| Compound | Space group | Case | Theory | Remark | Specific surface energy [J/m^2] |
|---|---|---|---|---|---|
| Ge2BiSbTe5 | Cm | (010) surface, 6.1 Å film | GGA-PBE | doubtful: it includes the strain energy of another functional's geometry | 0.13 |
| orthorhombic Ge2PtZr(100) surface | Pmn21 | 4.1 Å slab | r²SCAN | doubtful: it includes the strain energy of another functional's geometry | 1.18 |
| rhombohedral ordered Zr0.5Ti0.5N(11-20) surface | R-3m | 7.8 Å slab | PET-OMAD-S (machine-learned potential) | - | 2.82 |
| Cr2Tl | I4/mmm | (100) surface, 7.6 Å film | GGA-PBEsol | doubtful | 1.53 |
| Ti2NBr | P-6m2 | (11-20) surface, 6.2 Å film | GGA-PBE | - | 0.48 |
| tetragonal ordered InSb0.5As0.5(100) surface | P-4m2 | 15.9 Å slab | SevenNet-l3i5 (machine-learned potential) | - | 0.34 |
| tetragonal AlNbRu2(110) surface | P4/mmm | 6.6 Å slab | PET-MAD-S 1.6 (machine-learned potential) | - | 2.58 |
| L12 Co3Ta(111) surface | - | 10.4 Å slab | MS2 | doubtful: it includes the strain energy of another functional's geometry | 3.28 |
| monoclinic Ge3STe2(010) surface | Cm | 8.1 Å slab | SevenNet-0 (machine-learned potential) | - | 0.20 |
| rock-salt MgSe | Fm-3m | (110) surface, 5.8 Å film | GGA-PBE | - | 0.84 |
| tetrataenite (FeNi) | - | (110) face, 10.5 Å slab | MACE-MPA-0 (machine-learned potential) | - | 2.58 |
| orthorhombic CoB (cobalt monoboride) | Pnma | (100) face, 12.7 Å slab | MACE-MPA-0 (machine-learned potential) | - | 2.61 |
| Cu3Au-type CdPt3(111) surface | - | 6.9 Å slab | PET-OMat-S (machine-learned potential) | - | 1.20 |
| FeSb2 | Pnnm | (010) surface, 12.9 Å film | SevenNet-0 (machine-learned potential) | - | 0.93 |
| Ti4HgPbC2 | P-6m2 | (11-20) surface, 6.3 Å film | PET-OMAD-S (machine-learned potential) | - | 2.08 |
| trigonal ordered In0.5Al0.5N(11-20) surface | P3m1 | 6.6 Å slab | GGA-PBEsol | - | 1.54 |
| orthorhombic AgSeTl(010) surface | Pnma | 6.9 Å slab | GGA-PBEsol | - | 0.32 |
| CsKSe | F-43m | (110) surface, 5.7 Å film | SevenNet-0 (machine-learned potential) | - | 0.12 |
| orthorhombic AlAs2K2Na(010) surface | Ibam | 15.1 Å slab | LDA | doubtful: it includes the strain energy of another functional's geometry | 0.24 |
| monoclinic Cd3S2Se2Zn(010) surface | Cm | 8.4 Å slab | GGA-PBE | - | 0.27 |
| trigonal Hf2P2S(10-11) surface | P-3m1 | 12.4 Å slab | PET-OMat-S (machine-learned potential) | - | -0.36 |
| trigonal GeSiTa(0001) surface | P3212 | 4.4 Å slab | PET-OMAD-S (machine-learned potential) | - | 1.94 |
| triclinic BaFe2O8P2(100) surface | P-1 | 12.1 Å slab | CHGNet 0.3.0 (machine-learned potential) | doubtful | 0.29 |
| γ-N3Nb4(100) surface | I4/mmm | 8.7 Å slab | PET-OMat-S (machine-learned potential) | - | 1.31 |
| Cd2SnO4 | Pbam | (010) surface, 5.0 Å film | LDA | doubtful: it includes the strain energy of another functional's geometry | 1.10 |
| hexagonal AlInO3(10-10) surface | P63/mmc | 8.5 Å slab | GGA-PBEsol | - | 1.05 |
| monoclinic CoRh(100) surface | C2/m | 8.3 Å slab | MACE-MPA-0 (machine-learned potential) | - | 1.98 |
| rhombohedral CSiV2(11-20) surface | R-3m | 5.7 Å slab | GGA-PBEsol | - | 2.64 |
| orthorhombic Ag2S (silver(I) sulfide) | Cmcm | (100) face, 7.0 Å slab | r²SCAN | doubtful: it includes the strain energy of another functional's geometry | 0.45 |
| orthorhombic O4SnW(100) surface | Cmmm | 6.8 Å slab | PET-OMat-S (machine-learned potential) | - | 1.30 |
| monoclinic AlGa2InP4(010) surface | Cm | 5.9 Å slab | PBE+D3(BJ) | doubtful: it includes the strain energy of another functional's geometry | 1.02 |
| rhombohedral GaInO3(0001) surface | R-3 | 18.8 Å slab | PBE+D3(BJ) | doubtful: it includes the strain energy of another functional's geometry | 1.42 |